At the mBEEF level, a neutral carbon interstitial in tetragonal Rh2PdSi2 (P4/mbm) (30-atom host supercell, chemical potentials taken from the elemental phases) (remark: doubtful: it includes the strain energy of another functional's geometry) shows a formation enthalpy of 3.38 eV. According to r²SCAN, a neutral V vacancy in VAl4O7 (Cmcm) (48-atom cell, from the pure elements) has a formation enthalpy of 3.18 eV. According to optB88-vdW, a neutral Mn-on-Cu antisite in TlCuMnSe2 (I-4m2) (25-atom cell, from the pure elements) (remark: not the ground state; doubtful: it includes the strain energy of another functional's geometry) has a formation enthalpy of 0.69 eV. According to HSE06, a neutral zinc-on-calcium antisite defect (12-fold site) in tetragonal Ca2Ag5Zn2 (P4/mmm) (36-atom host supercell, chemical potentials taken from the elemental phases) (remark: doubtful: it includes the strain energy of another functional's geometry) has a formation enthalpy of 0.29 eV. According to PBEsol, a neutral lithium interstitial in orthorhombic Cd2BiAsO6 (Cmc2_1) (40-atom host supercell, chemical potentials taken from the elemental phases) has a formation enthalpy of -0.65 eV. According to PET-OMat-S (machine-learned potential), a neutral tantalum-on-molybdenum antisite defect in tetragonal Ta3Mo (I4/mmm) (32-atom supercell, Mo-rich conditions) has a formation enthalpy of 0.35 eV. According to r²SCAN, a neutral Rh vacancy in Ba2Rh (P-3m1) (27-atom cell, Ba-rich) has a formation enthalpy of -0.83 eV. According to r²SCAN, a neutral Pd-on-Zr antisite (site 2 of 2) in ZrPdAs (P63/mmc) (36-atom cell, from the pure elements) (remark: doubtful) has a formation enthalpy of 2.40 eV. According to LDA, a neutral selenium vacancy (site 1 of 2) in monoclinic Hg7Se2Te5 (Cm) (42-atom host supercell, chemical potentials taken from the elemental phases) (remark: doubtful: it includes the strain energy of another functional's geometry) has a formation enthalpy of 2.97 eV. According to r²SCAN, a neutral lanthanum vacancy in tetragonal LaAu2Ge2 (P4/nmm) (40-atom host supercell, chemical potentials taken from the elemental phases) has a formation enthalpy of 4.43 eV. At the SCAN level, a neutral Ti vacancy (site 2 of 2) in TiSi2C3 (Cm) (48-atom cell, from the pure elements) (remark: doubtful: it includes the strain energy of another functional's geometry) shows a formation enthalpy of 6.53 eV. At the SevenNet-l3i5+D3(BJ) (machine-learned potential) level, a neutral cadmium-on-tellurium antisite defect (next to 1 Cd and 3 Zn) in monoclinic Cd3Zn3S4Te2 (Cm) (36-atom host supercell, chemical potentials taken from the elemental phases) shows a formation enthalpy of 1.87 eV.